I_S in free-standing monolayer 2H-MoS₂; HSE06 (remark: not checked against measurements); formation energy of the neutral defect relative to solid I and α-S 2.33 eV
Si_S in free-standing monolayer 2H-WS₂; rev-vdW-DF2 (remark: a lower bound, as the guest's own compounds aren't counted; not checked against measurements); defect formation energy in the neutral charge state, W-rich limit, bulk diamond-cubic Si as the Si reservoir 2.74 eV; defect formation energy in the neutral charge state, S-rich limit, bulk diamond-cubic Si as the Si reservoir 3.98 eV
Sn_Te in free-standing monolayer 2H-MoTe₂; HSE06 (remark: a lower bound, as the guest's own compounds aren't counted; not checked against measurements); formation enthalpy of the neutral defect, ΔH_f(q = 0), Mo-rich, Sn chemical potential set by α-Sn 1.71 eV; formation enthalpy of the neutral defect, ΔH_f(q = 0), Te-rich, Sn chemical potential set by α-Sn 2.21 eV
Sc_W in free-standing monolayer 2H-WSe₂; rev-vdW-DF2 (remark: a lower bound, as the guest's own compounds aren't counted; not checked against measurements); formation enthalpy of the neutral defect, ΔH_f(q = 0), W-rich, Sc chemical potential set by hcp Sc -0.41 eV; formation enthalpy of the neutral defect, ΔH_f(q = 0), Se-rich, Sc chemical potential set by hcp Sc -1.89 eV
Sn_Se in free-standing monolayer 2H-MoSe₂; HSE06 (remark: not checked against measurements); formation energy when neutral (from α-Sn and solid Se) 2.78 eV
C_N in free-standing monolayer h-BN; rev-vdW-DF2 (remark: a lower bound, as the guest's own compounds aren't counted; not checked against measurements); charge-neutral formation energy, B-rich limit, C from graphite 1.82 eV; charge-neutral formation energy, N-rich limit, C from graphite 4.37 eV